Calculated properties

crystal; symmetry; system; theory; remark; result
pre-reaction complex of the gas-phase ligand exchange Nb(CH3)F4 + Al(CH3)3 → Nb(CH3)2F3 + Al(CH3)2F; -; singlet; PW6B95-D3(BJ)//ωB97X-D3(BJ); not checked against measurements; enthalpy at 298 K relative to the separated reactants -46.2 kJ/mol
α-cristobalite SiO2(101) with 4.9 single silanols per nm²; -; "reaction O-As(OEt)2* + Sb(SiMe3)3 → O-As(OEt)(Sb(SiMe3)2)* + SiMe3(OEt) (ligand swap with a co-reactant; following O-H* + As(OEt)3 → O-As(OEt)2* + EtOH; the grafted As is bonded to one O of the surface), 1.63 nm² cell"; r2SCAN+rVV10; -; "Bader charge of the reacting As atom at the transition state 1.82 e; Bader charge of the reacting O atom at the transition state -1.30 e; Bader charge of the reacting Sb atom at the transition state -0.57 e; Bader charge of the reacting Si atom at the transition state 2.75 e"
gas-phase conversion of SiF3OH to SiF2(OH)2 via protonolysis by H2O with release of HF; -; -; r2SCAN-D4//ωB97X-D3(BJ); the same calculation in ωB97M-V missed its lab check on activation energies; activation enthalpy at 298 K (from separated reactants, singlet path) 78.5 kJ/mol
single tungsten adatom on Ta(110) whose surface layer is a quarter Ge; -; -; r2SCAN+rVV10; "this method missed its lab check on metal adatoms; the clean slab's structure differs between functionals; the added element's arrangement is assumed; one such structure, met by chance"; adsorption energy from the free atom, once it has entered or rearranged the surface -6.876 eV
SH/H-terminated Ge(100)-(2×1), one of each per dimer, with all SH groups on the same side of the dimer row; -; reaction S-H* + Ti(NMe2)4 → S-Ti(NMe2)3* + HNMe2 (first ligand exchange), 1.28 nm² cell; r2SCAN+rVV10; -; "zero-point correction to the adsorption energy before reaction 0.01 eV; zero-point correction to the reaction energy (from the separated reactants to the separated products) 0.10 eV"
clean (0001)-oriented α-Al2O3 surface; -; "surface Al atom (bonded to 3 O, and to Cl of the adsorbate; 0.5 Å above the adsorbate-free surface's top heavy atom) beside reacted WOCl4 (split into Cl2OW (on Al and O) and 2 × Cl (on Al)), coverage 0.73 per nm²"; r2SCAN ΔSCF on r2SCAN+rVV10 geometries; "its lab check passed, but had no case like this; its calibration, in a metal, may not carry over; other products may be lower"; core-level Al 2p3/2 binding energy (from the vacuum level of the adsorbate-free surface, calibrated to one measured line) 78.03 eV
tin adatom on rhodium (100); -; -; transition-state theory on PBEsol with r2SCAN+rVV10's prefactor; the same calculation in r2SCAN+rVV10 missed its lab check on barriers; "rate per path of hopping in the easiest direction (25 °C) 0.70 s⁻¹; rate per path of hopping in the easiest direction (100 °C) 240 s⁻¹; rate per path of hopping in the easiest direction (250 °C) 180000 s⁻¹; rate per path of hopping in the easiest direction (400 °C) 7.3e+06 s⁻¹"
fluorine substituting for oxygen in amorphous indium gallium zinc oxide (In:Ga:Zn = 2:3:1); -; at an O site originally bonded to Ga at 1.86 Å, Ga at 2.06 Å, In at 2.20 Å, In at 2.23 Å; HISS; "a learned potential made the glass; not checked against measurements; one site in one model; one of its charges may have a lower form; includes a lasting rearrangement of the glass"; transition level below conduction band (+1/-1) 0.02 eV
third transition state in the aqueous cleavage of the Si-B bond of SiF3-BH3⁻ (a cluster model of boron-doped silicon) by HF; -; "3 further explicit waters, etchant at 1 mol/L, associative path; at this point: Si-B breaks"; B3LYP-D4/C-PCM; -; "Si-B distance (bond to the leaving group) 2.547 Å; magnitude of the imaginary frequency 87 cm-1"
methylated silica glass (SiCOH) with equal numbers of methyl groups and Si atoms (simulation cell Si22C22O33H66); -; reaction Si-O + H2S → Si-SH + H-O of one molecule with one Si-O bond, at one 1.61 Å bond picked as typical, with the attacked Si bonded to 3 O and 1 C, and the leaving O to 2 Si at an angle of 149° to the bond; r2SCAN+rVV10; the glass is a bond-switching model; "zero-point correction to the energy of the molecule beside the bond before it reacts (relative to the free gas and the empty glass) 0.04 eV; zero-point correction to the reaction energy (from the free gas and the empty glass) 0.12 eV"
PtH2F4···AlH2F product complex formed by gas-phase ligand exchange between PtHF5 and AlH3; -; triplet; PW6B95-D3(BJ)//ωB97X-D3(BJ); "not checked against measurements; a species has a lower, rearranged form; strong spin-orbit coupling is left out"; enthalpy at 298 K relative to the separated reactants -843.2 kJ/mol
O on N's site with added H near the interface of Al2O3 on GaN(0001); -; 4.1 Å into the GaN from interface 1, the Ga face, (0001), of GaN against Al2O3; r2SCAN; "one site in one model; the passivant doesn't stay bonded at the defect; its depth differs with its charge; the same calculation in HSE06 missed its lab check"; transition level above valence band of GaN (+2/0) 1.90 eV
amorphous InGaZnO_x (In/Ga/Zn molar ratio 3/1/1); -; "O atom (bonded to 2 In and 1 Zn; 3.23 Å from the defect) at an O vacancy holding one H (charge +1; as H on metal; the missing O was bonded to 2 In and 1 Ga; nearest metals Ga at 1.8 Å, In at 2.1 Å, In at 2.6 Å, In at 3.2 Å and In at 3.7 Å)"; r2SCAN; "not checked against measurements; a learned potential made the glass; without the cell's charged background, about 0.2 eV higher per unit of positive charge; with the core hole its sign may differ"; "initial-state O 1s binding-energy shift (relative to its element's mean in the defect-free film) -0.16 eV; initial-state O 1s binding-energy shift (relative to the same atom without the defect) 0.18 eV"
hexagonal aluminum nitride; P6_3mc; Na interstitial at a threading edge dislocation, Burgers vector 1/3⟨11-20⟩, line along [0001], glide plane (1-100), core structure: 4 ring, one defect per 10.0 Å of line; HSE06 on r2SCAN geometries; "the same calculation in r2SCAN missed its lab check in Si; the clean core has a lower form, which was corrected for; the core shifts or is rebuilt, so it depends on the defects' spacing"; "binding energy to the dislocation (positive if they attract, charge +1) 3.46 eV; binding energy to the dislocation (positive if they attract, charge -1) 8.33 eV"
reaction Ni(EtCp)2* → Ni(cyclo[C(CHCH3)CHCHCHCH])(EtCp)* + H* on Ni/Si-terminated NiSi(010) (axes b < a < c); -; -; rev-vdW-DF2; this method missed its lab check; "activation barrier from the adsorbed reactant 0.80 eV; energy of the transition state relative to the gas-phase reactant -1.59 eV"
luzonite Ga3AlAs4; P-43m; interstitial Cl, an ordered alloy; HSE06; -; "distance from the Cl atom to its nearest neighbour, Al (charge +1) 2.20 Å; distance from the Cl atom to its nearest neighbour, Al (charge -1) 2.27 Å"
amorphous oxide of Ga and Zn in the atomic ratio 1:2; -; "H atom (neighbours Ga at 1.57 Å (which has 3 O); nearest O at 2.80 and 2.81 Å) at interstitial H (charge -1; as H on metal; nearest metals Ga at 1.6 Å, Zn at 2.9 Å, Zn at 3.1 Å, Ga at 3.2 Å and Zn at 3.4 Å)"; r2SCAN; "such values missed their lab check, which had only other elements; a learned potential made the glass; usually not the lowest form at this charge"; "quadrupole coupling C_Q of ²H 0.073 MHz; field-gradient asymmetry η 0.03"
rutile (titanium dioxide); -; technetium atom occupying a titanium lattice site (Tc_{Ti}), charge +1, spin 1, about C2 symmetry, nucleus: Tc with 6 O at 1.85 to 2.04 Å, part of the defect and with the most spin; HSE06; -; "net spin on the atom (in its Voronoi cell) 1.558 electrons; net s spin on the atom (in its PAW sphere) 0.007 electrons; net p spin on the atom (in its PAW sphere) 0.005 electrons; net d spin on the atom (in its PAW sphere) 1.514 electrons; net f spin on the atom (in its PAW sphere) 0.002 electrons"
F adsorbed on clean Si(111)-2×2 (adatom and rest-atom structure), 11.7 atoms/nm²; -; removal of one surface atom as SiF3(g), 1.53 nm² cell; RPBE//r2SCAN+rVV10; "not checked against measurements; a rebuilt layer, which a real surface needn't reach; an upper bound"; removal energy (at the easiest site found, with any ligands taken from the surface) 2.52 eV
HF2⁻ attack on a Ga(OH)2(H2O)-AsH2 cluster representing GaAs with Ga–As bond rupture in aqueous medium; -; 3 further explicit waters, etchant at 1 mol/L, a path on which the metal first binds the new group; ωB97M-V/SMD//B3LYP-D4; "this method missed its lab check; includes the metal's uptake of water; the metal may hold too few waters"; electronic energy of the second intermediate relative to the separated reactants (with the bond whole and a new group other than water on the metal) -52.5 kJ/mol
clean Cu(111) surface after addition of 6.1 H/nm²; -; recoil ejection of CuH from the surface, kick along the outward normal to the group CuH as a whole with ligands that it shared with its neighbours, which has 9 Cu-Cu, 1 Cu-H and 2 H-Cu bonds to the surface and whose Cu lies 0.94 Å below the highest atom, 0.66 nm² cell at 0 K, one trajectory after a recoil of 5.365 eV, the departing fragment being the kicked atoms with any ligands that hung on them, less any that have broken away; r2SCAN molecular dynamics; -; "force pulling the departing fragment back (at 13.99 fs) 0.70 eV/Å; force pulling the departing fragment back (at 27.11 fs) 0.59 eV/Å; force pulling the departing fragment back (at 40.22 fs) 1.86 eV/Å; force pulling the departing fragment back (at 55.62 fs) 2.14 eV/Å; force pulling the departing fragment back (at 75.42 fs) 1.95 eV/Å; force pulling the departing fragment back (at 99.62 fs) 1.58 eV/Å"
Li/In co-doped zinc-blende ZnO (16.7% Li and 16.7% In, as fractions of cation sites); -; stress-free, one quasi-random Zn32Li8In8O48 cell; r2SCAN+rVV10; -; volume per cation site 24.04 Å³
gaseous NbF5(NMe3)⁺; -; doublet, in loosely held pieces, cation of: pentafluoro(trimethylamine)niobium; ωB97X-D3(BJ); -; zero-point energy 3.593 eV
GaMe3 adsorbed on GaN(0001), with three Cl for every four top Ga atoms; -; coverage 0.95 per nm², intact; rev-vdW-DF2//r2SCAN+rVV10; "not checked against measurements; partly dissociated, with a bond stretched by over 18%; the slab has an unscreened polarization field; at best metastable, as a reacted form is lower in r2SCAN+rVV10; a bond of the surface opens"; adsorption energy (negative if bound) -0.46 eV